DFT results

Formula	Symmetry	Case	Theory	Remark	Result
thermal ALD of Ni2Si on Ni-terminated δ-Ni2Si(100) (axes b < a < c) from NiCp2, then SiH3CH3	-	doses: 10 Pa for 2 s then 100 Pa for 10 s, with 5 s purges	a mean-field microkinetic model on optB88-vdW//rev-vdW-DF2 (worse than guessing on published processes)	this model missed its lab check; the model has no sink for the precursor's carbon, so any that stays limits growth; saturation is unsure, as dense layers rebuild the surface; no growth of Ni2Si, with solid C favoured; that may be false, as this functional puts deposition too far uphill	net Ni atom uptake per ALD cycle at 100 °C 0.00 atoms/nm²; net Si atom uptake per ALD cycle at 100 °C 0.00 atoms/nm²; net Ni atom uptake per ALD cycle at 200 °C 0.00 atoms/nm²; net Si atom uptake per ALD cycle at 200 °C 0.00 atoms/nm²; net Ni atom uptake per ALD cycle at 300 °C 0.00 atoms/nm²; net Si atom uptake per ALD cycle at 300 °C 0.00 atoms/nm²
pristine TiN(100) against an amorphous SiO₂ surface carrying 4.1 OH groups per nm²	-	initial uptake of tricarbonyl(trimethylenemethane)ruthenium after the inhibitor butyltrihydroxysilane (100 Pa; a full layer wherever it stays), precursor gas at 10 Pa	transition-state theory on r2SCAN+rVV10 (no better than guessing on published processes)	this method missed its lab check on sticking probabilities; first steps on ideal surfaces, not a film's selectivity; one patch of a glass that a learned potential made; the limits are for a further step that takes 1 s or no time; the reference surface relaxed to a lower form; the slab has a lower form; this approach missed its lab check on selectivity; uptake on SiO2 may be too high; uptake on TiN(100) may be too low	lower limit of log10 of the uptake rate on TiN(100) over that on SiO₂ at 150 °C -93.2; lower limit of log10 of the uptake rate on TiN(100) over that on SiO₂ at 250 °C -75.5; lower limit of log10 of the uptake rate on TiN(100) over that on SiO₂ at 350 °C -63.5; log10(r_TiN(100)/r_SiO₂) upper bound (150 °C) -82.5; log10(r_TiN(100)/r_SiO₂) upper bound (250 °C) -65.0; log10(r_TiN(100)/r_SiO₂) upper bound (350 °C) -54.7
MoCl₄ + Al → MoCl₃ + AlCl reaction with all species adsorbed on Mo(321)	-	-	harmonic transition-state theory on r2SCAN+rVV10//rev-vdW-DF2	the same calculation in rev-vdW-DF2 missed its lab check on barriers; the barrier may be too low, as DFT didn't follow the whole path; a reactant or product has no intact minimum	log10(kf/s⁻¹) at 200 °C, per site at unit coverages 3.7; log10(kf/s⁻¹) at 300 °C, per site at unit coverages 5.3; log10(kf/s⁻¹) at 400 °C, per site at unit coverages 6.4
complex of added H and an N dangling bond (two Si nearest neighbors) in the vicinity of the Si₂N₂O/Si(001) interface	-	3.2 Å into the a-Si₂N₂O from interface 2	HSE06	one site in one model; a lower structure may be missing; not checked against measurements	binding energy of H relative to a free H atom (positive if bound), charge state 0 before and after binding 5.13 eV; E_bind (isolated H atom reference, EF = E_VBM(Si), > 0 if bound) 5.02 eV; E_bind (isolated H atom reference, EF = EV + Eg/2 of Si, > 0 if bound) 4.46 eV; binding energy Eb with respect to a free H atom (EF at the Si CBM, Eb > 0 if bound) 3.90 eV
wurtzite GaN co-doped with Mg (25% of cation sites) and Hf (25% of cation sites)	-	zero stress, single Ga₂₄Mg₁₂Hf₁₂N₄₈ SQS, homogeneous polarization switching via the nonpolar h-BN-like phase	r²SCAN	the same calculation in r2SCAN+rVV10 missed its lab check; real films switch at far lower fields	intrinsic coercive field for forward switching, from the steepest slope of the energy path 12.0 MV/cm; intrinsic coercive field for backward switching, from the steepest slope of the energy path 13.0 MV/cm
gas-phase reaction ZnEt2 + H2S → ZnEt(SH) + C2H6	-	-	PBE0-D3(BJ)	not checked against measurements; the barrier from the reactants' complex may be much higher	ΔH‡ (298 K), one step, relative to separated reactants 51.5 kJ mol⁻¹; entropy of activation at 298 K and 1 bar (elementary step, from separated reactants) -147 J/(mol K)
gaseous SnF3Cl	-	name: chlorotrifluorotin	r2SCAN-D4//ωB97X-D3(BJ)	not checked against measurements	vertical ionization energy 12.89 eV; IP_ad 12.36 eV; vertical electron affinity 1.38 eV; adiabatic EA 2.61 eV; VDE of the anion 3.86 eV
(10-10)-oriented LaCl₃ surface	-	reaction La* + 3 Cl* + 3 Hacac(g) → La vacancy + La(acac)3(g) + 3 HCl(g) at a top La atom (originally bonded to 8 Cl), cell area 1.96 nm²	HSE06-D3(BJ)//r2SCAN+rVV10	r2SCAN+rVV10 missed its lab check on which materials etch	energy change of the overall reaction per etched atom 4.34 eV
gaseous SiH3OC(CF3)(CHC(CF3)(O))	-	-	PBE0-D3(BJ)	-	smallest Si-H internuclear separation 1.470 Å; upper end of the Si-H bond length range 1.48 Å; smallest C-F internuclear separation 1.320 Å; upper end of the C-F bond length range 1.34 Å
fivefold-coordinated site on GaF₃(01-12)	-	reaction Ga* + F* + Sn(acac)2(g) → Ga(acac)* + SnF(acac)(g) at a top Ga atom (originally bonded to 5 F), cell area 2.01 nm²	rev-vdW-DF2//r2SCAN+rVV10	not checked against measurements	reaction energy for uptake of the ligand -1.27 eV
gas-phase dissociation BH2(vinyl) → BH2 + C2H3	-	-	ωB97M-V//ωB97X-D3(BJ)	not checked against measurements	energy required to break the bond at T = 0 K 5.07 eV
gas-phase dissociative ionization e⁻ + Te(NHMe)2 → Te(NHMe) + NHMe⁺ (rearranged) + 2 e⁻	-	-	CCSD(T)//ωB97X-D3(BJ)	not checked against measurements	thermochemical threshold at 0 K 8.05 eV
Ni(iPr-amd)2 adsorbed on Al/Ni-terminated NiAl(110) precovered with 7.3 CH3 per nm²	-	1.64 nm² cell, iPr-amd: N,N'-diisopropylacetamidinate	RPBE//rev-vdW-DF2	the same calculation in rev-vdW-DF2 missed its lab check on clean surfaces	adsorption energy (negative values indicate binding) 0.92 eV
otherwise H-passivated 4H-SiC(0001) surface with bilayer-high steps	-	reaction F* + H* → HF(g) (recombinative desorption) at an atom of a step's edge and the lower terrace's nearest (C-F and Si-H), surface supercell of 2.62 nm²	HSE06-D3(BJ)//r2SCAN+rVV10	not checked against measurements	overall reaction energy, products separated 2.12 eV; ΔE(ads. products), pre-desorption reaction energy 1.85 eV; energy of desorption of the gaseous product 0.27 eV
amorphous SiO2 with 4.1 OH per nm²	-	N atom (in a molecule with no bond to the surface; bonded to 2 C and Si; accepting an H bond from O) of intact adsorbed SiMe3(NMe2), coverage 0.69 per nm²	PBEsol ΔSCF on r2SCAN+rVV10 geometries	not checked against measurements; one small patch, and a learned potential made the glass; the surface is metastable, as it has a lower form	N 1s BE shift referenced to N attached to 2 C and one Si in TMSDMA vapor 0.73 eV
free pair of neutral carbon and neon atoms	-	for the lowest state found, signed by the polarity of the neon end	scalar-relativistic r2SCAN	-	net electric dipole at a pair distance of 0.3 Å -1.94 D; net electric dipole at a pair distance of 0.35 Å -1.70 D; net electric dipole at a pair distance of 0.4 Å -1.71 D; net electric dipole at a pair distance of 0.45 Å -1.61 D; net electric dipole at a pair distance of 0.5 Å -1.46 D; net electric dipole at a pair distance of 0.6 Å -1.62 D
wurtzite GaN	P6₃mc	K dopant on a Ga site (KGa), q = -2, defect density 1×10²⁰ cm⁻³, without phonon-carrier scattering, orientational average	HSE06 (partly with r2SCAN force constants) + T-matrix and Boltzmann transport	the same calculation in r2SCAN missed its lab check on dopants that give free carriers; the defect's scattering is probably a little low	suppression of the phonon thermal conductivity at 300 K 59 %; defect contribution to the thermal resistivity at 300 K 6.0 m K/kW
dimer-reconstructed Si(100)-(2×1) surface with each dimer atom capped by one H	-	etch step (*Si)2(*SiH)SiH + H2O(g) → (*Si)(*SiH)SiH(OH) + *SiH (H2O breaking the Si-Si back bond), cell area 1.18 nm²	transition-state theory on rev-vdW-DF2//r2SCAN+rVV10	r2SCAN+rVV10 missed its lab check on barriers	log10 of the gas-surface reaction rate per open site in s⁻¹ at 1 Torr and 25 °C, gas phase as the initial state -18.9; log10 of the gas-surface reaction rate per open site in s⁻¹ at 1 Torr and 250 °C, gas phase as the initial state -9.8; log10 of the gas-surface reaction rate per open site in s⁻¹ at 1 Torr and 600 °C, gas phase as the initial state -4.8; lg(k/s⁻¹) at 25 °C, reactant already adsorbed -12.7; lg(k/s⁻¹) at 250 °C, reactant already adsorbed -2.6
appearance of Cl⁺ from gaseous PO₂Cl under electron impact (co-products: PO₂ + 2 e⁻)	-	-	B2GP-PLYP-D3(BJ)//ωB97X-D3(BJ)	not checked against measurements	thermochemical threshold at 0 K 16.25 eV
an O vacancy with added 2 H near the interface of nitrided SiO2 on the polar faces of 4H-SiC	-	0.9 Å into the amorphous SiO2 from interface 1, the Si face, (0001), of 4H-SiC against nitrided SiO2	HSE06	one site in one model; not checked against measurements	total energy gain from adding 2 free H atoms, charge state +2 throughout 6.42 eV; total energy gain from adding 2 free H atoms, charge state +1 throughout 5.29 eV; total energy gain from adding 2 free H atoms, charge state 0 throughout 5.66 eV; binding energy (positive if bound) relative to 2 free H atoms (Fermi level at the VBM of 4H-SiC) 6.42 eV; binding energy (positive if bound) relative to 2 free H atoms (Fermi level at mid-gap of 4H-SiC) 5.66 eV; binding energy (positive if bound) relative to 2 free H atoms (Fermi level at the CBM of 4H-SiC) 5.66 eV
dissociation of adsorbed SiH₄ into adsorbed SiH₃ and H on Co/Si-terminated CoSi(100) with 20.5 preadsorbed Co atoms per nm²	-	A = 1.17 nm²	harmonic transition-state theory on RPBE//rev-vdW-DF2	an adsorbed state may be short-lived; the barrier may be too low, as DFT didn't follow the whole path	log10 kb (s⁻¹ per site, unit coverages) at 300 °C 4.9
Si(001)/SiO₂ interface, model 2	-	Si dangling bond (backed by three Si, a centre of the Pb family) near the interface, 1.1 Å into the Si from interface 1, total charge 0, reaction: Si-H → H in one of that atom's back bonds	HISS	one path at one site in one model; the same calculation in HSE06 missed its lab check	forward energy barrier 1.84 eV; ETS − EFS 0.27 eV; reaction energy ΔEr (EFS − EIS) 1.57 eV
gaseous Rh(NMe2)	-	name: (dimethylamido)rhodium	ωB97M-V without VV10//ωB97X-D3(BJ)	-	μ_tot 1.20 D
pristine Ru(0001)	-	reaction Ru(chd)(CO)3 → Ru(chd)(CO)2* + CO* (Ru(chd)(CO)3 = tricarbonyl(1,3-cyclohexadiene)ruthenium) at a full inhibitor layer of aniline (bound by aniline → C6H6N* + ½ H2; 1.9 per nm²), less one molecule per cell,, supercell area of 1.57 nm²	optB88-vdW//r2SCAN+rVV10	not checked against measurements	apparent barrier (transition state vs. separated reactants) -3.56 eV; reaction barrier from the adsorbed state 0.05 eV; shift of the transition-state energy by the inhibitor, inhibited less uninhibited surface, each at its best site -0.33 eV; reaction energy with the products still adsorbed, referenced to the separated reactants -4.07 eV